Calculated properties

strontium aluminate in P63, hexagonal was studied in r²SCAN, where its vib. free energy (50 K) equals 79 meV/atom, its vib. free energy (100 K) equals 77 meV/atom, its vib. free energy (200 K) equals 68 meV/atom, its vib. free energy (298 K) equals 52 meV/atom, its vib. free energy (600 K) equals -29 meV/atom and its vib. free energy (1000 K) equals -190 meV/atom.

Within r2SCAN with spin–orbit coupling, holes in K3Na2LiTeO6 in Cc, monoclinic (remark: The holes are so heavy that they may hop rather than move in bands, which the calculation assumes) is found to have a (PF/τ)_max (300 K) of 6.4 ×10¹⁰ W/(m K² s), a (PF/τ)_max (600 K) of 6.8 ×10¹⁰ W/(m K² s) and a (PF/τ)_max (900 K) of 6.2 ×10¹⁰ W/(m K² s).

Sr4Sn4O11 in P1 was studied in r²SCAN (remark: signs depend on the cell's orientation), where its piezoelectric coefficient d11 equals -8.0 pC/N, its piezoelectric coefficient d12 equals 0.7 pC/N, its piezoelectric coefficient d13 equals -5.1 pC/N, its piezoelectric coefficient d14 equals -4.4 pC/N, its piezoelectric coefficient d15 equals 4.5 pC/N and its piezoelectric coefficient d16 equals 20.1 pC/N.

MnP2O7 in P21, monoclinic (for T = 300 K) was studied in r2SCAN+U, where its frequency ω at which the normalized cumulative κL reaches 50% equals 76 cm^-1 and its frequency ω at which the normalized cumulative κL reaches 90% equals 257 cm^-1.

ScNi6P4 in P-6m2 was studied in r²SCAN, where its maximum phonon energy equals 52 meV.

Within r²SCAN, LiLa2VO6 in P-1, triclinic (for T = 300 K) is found to have a phonon frequency at 50% of cumulative κ_lat (grain size 100 nm) of 76 cm^-1 and a phonon frequency at 90% of cumulative κ_lat (grain size 100 nm) of 349 cm^-1.

LiSmP4O12 in C2/c was studied in r²SCAN, where its ν of the strongest IR band equals 1030 cm^-1, its intensity of the strongest IR band equals 2713 km/mol, its total IR intensity equals 13420 km/mol and its maximum polar-mode LO frequency ωLO equals 1336 cm^-1.

Within r2SCAN with spin–orbit coupling, holes in AgMg2F5 in Cmcm, orthorhombic is found to have a thermoelectric power (TEP) at room temperature with doping of 1e+18 per cubic centimetre of 750 μV K⁻¹, a thermoelectric power (TEP) at room temperature with doping of 1e+19 per cubic centimetre of 552 μV K⁻¹, a thermoelectric power (TEP) at room temperature with doping of 1e+20 per cubic centimetre of 354 μV K⁻¹ and a thermoelectric power (TEP) at room temperature with doping of 1e+21 per cubic centimetre of 159 μV K⁻¹.